Computed values

Task: estimate the r2SCAN+rVV10 shifted to the HSE06 gap result for Sr₂MnTe₃ (Pnma, #62).
Answer: calculated onset above band gap 0.39 eV, onset of direct absorption at 10 per μm 3.00 eV, direct absorption at 589 nm 0.00 per μm and efficiency of an ideal solar cell 0.5 μm thick by direct absorption 10.7 %

Task: estimate the HSE result for KRuBr₆ (F4̄3m, #216).
Answer: calculated least direct gap 0.70 eV

Task: estimate the r2SCAN+rVV10 result for Rb₂Se₅ (P2₁2₁2₁, #19).
Answer: electrons per atom (filled shells, Rb 4p) 6.0, band centre from the valence band top (filled shells, Rb 4p) -10.72 eV, electrons per atom (filled shells, Se 4p) 4.4 and band centre from the valence band top (filled shells, Se 4p) -2.60 eV

Task: estimate the r2SCAN+rVV10 result for Na2CeSn3Se6 (C2/m).
Answer: electrons per atom (filled shells, Se 4p) 4.6 and band centre from the valence band top (filled shells, Se 4p) -2.54 eV

Q: What does r2SCAN+U give for InUCl₆ (R3̄, #148)?
A: The formation energy is -1.66 eV/atom.

Q: What does r²SCAN give for NbO(AsO₄) (Pnma, #62)?
A: The gap slope with pressure is 28.2 meV/GPa, the calculated gap slope with log volume is -3.44 eV, the calculated least direct gap slope with log volume is -3.37 eV and the hydrostatic bulk modulus is 122 GPa.

Task: estimate the HSE result for LaYF₆ (P4₂/m, #84).
Answer: calculated band gap 9.35 eV

Q: What does r²SCAN give for Zr2NiIr2CuAl2 (P-4m2)?
A: The nearest neighbours (Ir–Al) is 2.71 Å, the nearest neighbours (Ni–Al) is 2.71 Å, the nearest neighbours (Zr–Ir) is 2.71 Å, the nearest neighbours (Zr–Ni) is 2.71 Å and the nearest neighbours (Cu–Al) is 2.72 Å.